Computed values

We ran WC on tetragonal ordered NiGe₀.₅Si₀.₅ (No. 129) (remark: doubtful) and found that its N(E) within ~0.2 eV of EF is 0.299 states/eV per atom.
We ran TM on LaPtAsO (P4/nmm) and found that its N(E) within ~0.2 eV of EF is 0.385 states/eV per atom.
When hexagonal AuAlB₄ (No. 191) is calculated with LDA (VWN), the N(E) within ~0.2 eV of EF is 0.160 states/eV per atom.
When tetragonal SnAlAg₄Sb₂ (No. 115) (in the Ag₄InSnSb₂ lattice) is calculated with HSE06, the N(E) within ~0.2 eV of EF is 0.241 states/eV per atom.
We ran HSE06 on ψ-In₂Au₃ and found that its N(E) within ~0.2 eV of EF is 0.221 states/eV per atom.
When hexagonal AlRuZr₄C₂ (No. 187) is calculated with PBEsol+SOC, the N(E) within ~0.2 eV of EF is 0.622 states/eV per atom.
When orthorhombic Cu₃NiCo (No. 44) (under an applied pressure of 20 GPa) is calculated with PBEsol, the N(E) within ~0.2 eV of EF is 0.917 states/eV per atom, the spin polarization near EF is -58.90 % and the largest on-site spin moment is 1.432 μB.
We ran SCAN+rVV10 on trigonal GaIn₃N₃Sb (No. 156) (in the In₃AlN₃Sb lattice) and found that its N(E) within ~0.2 eV of EF is 0.202 states/eV per atom.
We ran PBEsol on rhombohedral Pd₃IrY₂ (No. 166) (under an applied pressure of 4 GPa) and found that its N(E) within ~0.2 eV of EF is 0.746 states/eV per atom.
We ran PBEsol on tetragonal Sc₅Sb₄Se (No. 87) (uniaxially strained by +0.75% along [100]) and found that its N(E) within ~0.2 eV of EF is 0.280 states/eV per atom, its strain energy is 0.498 meV atom⁻¹ and its axial stress under uniaxial loading (tensile positive) is 0.937 GPa.
When hexagonal In₃AuPt₂Gd₃ (No. 189) is calculated with HSEsol, the N(E) within ~0.2 eV of EF is 0.411 states/eV per atom, the spin polarization near EF is -18.90 % and the largest on-site spin moment is 7.106 μB.
When A15 Mo₃Si ((001) in-plane biaxial strain of +3%, no out-of-plane cell relaxation) is calculated with LDA (remark: doubtful), the N(E) within ~0.2 eV of EF is 0.539 states/eV per atom.